Computed values

HSE12 run on orthorhombic AlBiO4 (Cmmm) finished: calculated bandgap = 2.3 eV
RS-DDH run on triclinic AsSe4SF (P1) finished: calculated bandgap = 1.7 eV
HSE run on orthorhombic Ba3CaBiTe2Br (Immm) finished: calculated bandgap = 1.1 eV
GAM run on monoclinic ZrVC (P21/m) finished: calculated bandgap = 0.0 eV
DFT-LDA run on triclinic ZnAl5 (P-1) finished: calculated bandgap = 0.0 eV
SG4 run on monoclinic Ta2GeSi3 (C2) finished: calculated bandgap = 0.0 eV; vs experiment: TaGe0.5Si1.5 (alloy): band gap 0 eV (metallic, no gap)
HSE run on rhombohedral nickel stannate (NiSnO3) (R-3), [11-20] axis strained uniaxially by -2.25% finished: calculated bandgap = 3.4 eV
GGA-PBEsol run on tetragonal gold(I) bromide (AuBr) (I41/amd), in the AuCl lattice finished: calculated bandgap = 0.9 eV